DFT results

formula  theory  remark  log10 of an upper bound on the high-pressure rate constant in s⁻¹ at 200 °C
gas-phase reaction MnCp(CO)2(NMe3) → MnCp(CO)(NMe3) + CO  a collision-limit estimate on PBE0-D3(BJ)  not checked against measurements; a ground state's spin is unsure  2.9